DFT results

ferroelectric TaLiO3 (space group R3c) was studied in SevenNet-l3i5 (machine-learned potential), where its C44 equals 67.93 GPa. Measurements on TaLiO3 (R3c) find a C44 of 96.8 GPa (single crystal, 298 K, constant field).

TiZr4C2N3 (space group I4/mmm) was studied in SevenNet-0 (machine-learned potential), where its C44 equals 95.95 GPa, its Poisson's ratio (Voigt–Reuss–Hill average) equals 0.272, its speed of sound (longitudinal, polycrystalline) equals 7.720 km s⁻¹, its speed of sound (shear waves, polycrystal) equals 4.320 km s⁻¹ and its Θ_D (elastic) equals 623.5 K.

Within PET-OMat-S (machine-learned potential), TaN (space group P63/mmc) is found to have a C44 of 188.2 GPa, a Poisson's ratio (Voigt–Reuss–Hill average) of 0.284, a speed of sound (longitudinal, polycrystalline) of 6.247 km s⁻¹, a speed of sound (shear waves, polycrystal) of 3.434 km s⁻¹ and a Θ_D (elastic) of 516.3 K.

NiCoTiSi6 (space group P3m1) was studied in SevenNet-0 (machine-learned potential), where its C44 equals 48.08 GPa, its Poisson's ratio (Voigt–Reuss–Hill average) equals 0.385, its speed of sound (longitudinal, polycrystalline) equals 6.931 km s⁻¹, its speed of sound (shear waves, polycrystal) equals 2.995 km s⁻¹ and its Θ_D (elastic) equals 415.8 K.